Simulation summary

Compound & Space group & Functional & Energy spacing of the two uppermost valence bands [eV] \\
\hline
Ag1 Cl2 Rb1 & No. 63 & r²SCAN+rVV10 & 0.13 \\
Li2CuTaS4 & Pmn21 & r2SCAN & 0.00 \\
FrHF2 & I4/mcm & r2SCAN & 0.06 \\
K1 O6 Pa1 W1 & No. 74 & r2SCAN & 0.04 \\